Calculated properties

We ran vdW-DF2 on Cu2Ni in Fm-3m, No. 225 and found that its calculated electronic band gap is 0.00 eV.
We ran GGA-PBE on Mg2ZrTiO6 in P4/mmm and found that its average electron effective mass is 0.27 mₑ.
We ran MS2 on t-HfO2 (remark: doubtful: it includes the strain energy of another functional's geometry) and found that its formation energy from the elements is -3.48 eV/atom. Experiment gives HfO2 (phase not stated) a formation enthalpy of -273.6 kcal/mol (298.15 K, combustion calorimetry).
We ran r2SCAN+D3(BJ)-ATM on WHf3Si8 in Amm2, No. 38 (same cell size and shape as Ti3WSi8) and found that its DOS within ~0.4 eV of E_F is 0.333 states/eV per atom.
When VGeO4 in Cmmm, No. 65 (same cell size and shape as MnGeO4) is calculated with GGA-PBE, the mean nearest-neighbor separation is 1.906 Å and the average distance from the V site to its 6 nearest neighbors is 1.922 Å.
We ran revPBE on LaNaS2 in R-3m, No. 166 (same cell size and shape as NaLuS2) and found that its average electron effective mass is 0.53 mₑ.
We ran GGA-PBE on a two-dimensional crystal of BiSnSbTe4 (both in-plane lattice constants changed by +1.5%) and found that its E_vac − E_VBM is 5.17 eV.
We ran HSE06@PBE on SnC in P63mc, No. 186 (under 12 GPa pressure) and found that its calculated electronic band gap is 2.20 eV.
We ran GGA-PBE on a sheet of GaSe and found that its mean nearest-neighbor separation is 2.489 Å, its thickness between the outermost atoms is 4.837 Å, its a is 3.820 Å and its average distance from the Se site to its 3 nearest neighbors is 2.501 Å.
We ran WC on Co2Sc3Si3 in Cmcm, No. 63 and found that its DOS within ~0.4 eV of E_F is 0.676 states/eV per atom.
We ran GGA-PBEsol on AlCu2Co in P4mm, No. 99 and found that its DOS within ~0.2 eV of E_F is 0.508 states/eV per atom, its average electron speed at the Fermi level is 3.628 10⁵ m/s, its degree of spin polarisation around E_F is 10.35 % and its highest spin magnetic moment among all atomic sites is 0.223 Bohr magnetons.
When Ta3Nb3CN2 in P3m1 (-2.25% biaxial strain in the (0001) plane) is calculated with LDA, the DOS within ~0.2 eV of E_F is 0.407 states/eV per atom.